compound	symmetry	case	functional	result	experiment
Bi3STe2	P-3m1	(0001) plane strained biaxially by -2.4%	r2SCAN+D3(BJ)	ΔE vs. the undeformed cell 8.638 meV/atom; avg. in-plane stress (+ = tension) -1.808 GPa	-
indium monoselenide (InSe)	I4/mcm	-	GGA-PBE	volumetric mass density 5.539 g/cc; mean NN distance 2.846 Å; a-axis lattice constant 8.218 Å; c-axis lattice parameter 6.882 Å; mean distance d_avg of the 2 nearest atoms from the Se site 2.648 Å	InSe (rhombohedral, R3m): density = 5.53 g/cm³